Calculated properties

At the r2SCAN+rVV10 level, Cs₂PbGeCl₆ (Fm3̄m) shows an average Bader volume of Cs of 40.5 Å^3, an average Bader volume of Pb of 22.7 Å^3, an average Bader volume of Ge of 15.3 Å^3 and an average Bader volume of Cl of 33.3 Å^3. At the r2SCAN+U level, PdF2-type cobaltous fluoride shows an average Co Bader charge of 1.56 e and an average F Bader charge of -0.78 e. At the r2SCAN+rVV10 shifted to the HSE06 gap level, SrAg2RuCl8 (P-1) shows a refractive index n (λ → ∞) of 2.46, a high-frequency relative permittivity of 6.05, a refractive index at 589 nm of 2.01, a Δn(λ → ∞) of 0.437, a Δn(589 nm) of 0.569 and a direct absorption edge (α = 1 μm⁻¹) of 1.20 eV. At the r2SCAN level, Nb2N3 (Pnma) (remark: metallic, and in good metals electrons carry most of the heat) shows a B/G ratio of 2.18, a longitudinal elastic wave velocity (v_l) of 8.34 km s⁻¹, a transverse elastic wave velocity v_t of 4.45 km s⁻¹, an average sound velocity of 4.97 km s⁻¹, a Debye temp. of 687 K and a theoretical minimum κ_L of 2.1 W/mK. According to r2SCAN, IrPt₂Ga₈ (C2/m) has a density of states at the Fermi level with spin-orbit coupling of 0.26 per eV per atom. According to r2SCAN, AuSbAs₂ (C2/m) has a density of states at the Fermi level with spin-orbit coupling of 0.28 per eV per atom. At the r2SCAN level, Hf₂Ti₄In₂C (Immm) shows an unscreened plasma frequency of 2.08 eV, an rms Fermi velocity ⟨v_F²⟩^(1/2) of 2.21 ×10⁵ m/s, a bulk resistivity × electron mean free path of 26.0 ×10⁻¹⁶ Ω m², a smallest principal plasma frequency of 1.42 eV, a maximum plasma frequency of 2.78 eV and a ρλ product along the best axis of 14.5 ×10⁻¹⁶ Ω m². At the r2SCAN level, HfZrCo (Fddd) shows a ΔE_f of -0.16 eV atom⁻¹. According to r2SCAN, Y₃Cu₃Al₈ (Immm) has a stiffness coefficient c44 of 66.7 GPa, a stiffness coefficient c55 of 78.0 GPa and a stiffness coefficient c66 of 67.4 GPa. According to r2SCAN, Sc₃RuRh₂ (P4/mmm) has an ε″ (interband, 0.5 eV) of 80, an ε″ (interband, 0.75 eV) of 49, an ε″ (interband, 1 eV) of 34, an ε″ (interband, 1.25 eV) of 23, an ε″ (interband, 1.5 eV) of 17 and an ε″ (interband, 2 eV) of 10. At the r2SCAN + SOC level, CoCuSb (P4/nmm) shows an orbital moment per Co atom (M ∥ c) of 0.069 μB and a m_L(Co) with spins along the a direction of 0.091 μB. At the r2SCAN level, Y2TiRh4As3 (P-4m2) shows a closest Rh–As contact distance of 2.41 Å, a closest Ti–Rh contact distance of 2.51 Å and a closest Y–As contact distance of 3.02 Å.